We ran PBE0 on KLiTe$_2$Zn (I-4m2, No. 119) and found that its calculated E$_{gap}$ is 3.03 eV.